* IrNiVTa (Pmmm): r²SCAN V_zz at the Ta nucleus 6.16 ×10²¹ V/m², electric field gradient asymmetry η at the tantalum nucleus 0.22, Ta quadrupolar coupling constant C_Q (absolute value) 472 MHz, frequency of the uppermost Ta NQR line 101 MHz, electric field gradient asymmetry η at the vanadium nucleus 0.11
* Al₄IrLaSi₂ (P4/mmm): r²SCAN Ir quadrupolar coupling constant C_Q (absolute value) 196 MHz, frequency of the uppermost Ir NQR line 98.2 MHz
* AuO (P2₁/c): r2SCAN+rVV10 shifted to the HSE06 gap direct absorption coefficient at 589 nm 24 per μm, ideal solar conversion efficiency of a 0.5 micron thick PV cell without phonon-assisted absorption 30.4 %
* Ca2AuBi (P4/mmm), 197Au Mössbauer spectrum: r2SCAN+rVV10 nuclear quadrupole splitting of Au 1.82 mm/s, V_zz at the Au nucleus 17.1 ×10²¹ V/m², electric field gradient asymmetry η at the gold nucleus 0.00
* magnesium orthosilicate (Mg₂SiO₄) (P-3m1), native magnesium interstitial (Mgᵢ), at the allowed chemical potentials that minimize its formation energy: r2SCAN with HSE06 band edges (remark: further charges may be stable) defect formation energy ΔH_D,q (q = +2, E_F = E_V) -6.07 eV
* Fe₆MnCr (R-3m): r2SCAN + spin-orbit coupling magnetocrystalline anisotropy energy per unit volume -0.39 MJ/m³, anisotropy energy E_ani -0.029 meV per magnetic atom
* LaIr2P2 (I4/mmm), 193Ir Mössbauer spectrum: r²SCAN nuclear quadrupole splitting of Ir 0.88 mm/s, V_zz at the Ir nucleus 5.71 ×10²¹ V/m², electric field gradient asymmetry η at the iridium nucleus 0.00
* SnRhLa₄ (P2₁/m), Sn-119 Moessbauer spectrometry: r²SCAN nuclear quadrupole splitting of Sn 0.71 mm/s, V_zz at the Sn nucleus -7.97 ×10²¹ V/m², electric field gradient asymmetry η at the tin nucleus 0.71
* Ca2TiWO6 (P-1): r2SCAN+U shifted to the HSE06 gap n at 589 nm 1.07
* GaRuFeCr (Imm2): r²SCAN Ga quadrupolar coupling constant C_Q (absolute value) 8.71 MHz, frequency of the uppermost Ga NQR line 4.73 MHz
* CrNi2Ir2 (Immm): r²SCAN electric field gradient asymmetry η at the chromium nucleus 0.27
* Ti₃Y₄GeO₁₄ (R-3m), antimony on the germanium site (SbGe), at the allowed chemical potentials that minimize its formation energy: r2SCAN with HSE06 band edges defect formation energy ΔH_D,q (q = +1, E_F = E_V) -3.19 eV, defect formation energy ΔH_D,q (q = -1, E_F = E_V) 5.11 eV
* Pnma IrSi (101)/Pnma SnS (100): r2SCAN+rVV10 (remark: this method failed a lab check: work of separation) interface separation energy 0.79 J/m²
* chalcopyrite copper indium telluride, antisite indium on the tellurium sublattice (InTe): HSE (remark: further charges may be stable) (0/−) acceptor level above the valence band 0.64 eV, (0/−) acceptor level below the conduction band 0.39 eV
* Cs2UO2Cl4 (C2/m), holes: HSE06 + spin-orbit coupling (remark: The holes are so heavy that they may hop rather than move in bands, which the calculation assumes) maximum S²σ/τ at 300 K 10 ×10¹⁰ W/(m K² s), maximum S²σ/τ at 600 K 12 ×10¹⁰ W/(m K² s), maximum S²σ/τ at 900 K 13 ×10¹⁰ W/(m K² s)
* SnCo₂Sc₂ (Cmmm): r2SCAN + spin-orbit coupling Sc orbital moment for magnetization along the c axis -0.007 μ_B